DFT results

We ran HSE06 on r²SCAN geometries on a Ga atom (bonded to 3 O; to 4 O without the defect; 1.54 Å from the defect) at an O vacancy with one H 3.9 Å away (charge -1; as H on metal; the missing O was bonded to 3 Ga; the metals nearest to the vacant site are Ga at 1.3 Å, Ga at 1.5 Å, Zn at 1.8 Å, Zn at 3.2 Å and Zn at 3.3 Å) in a-Ga-Zn-O (cation ratio Ga:Zn = 1:1) (remark: such values missed their lab check; a learned potential made the glass; metals trap two of the electrons) and found that its quadrupole coupling C_Q of ⁷¹Ga is 10.8 MHz.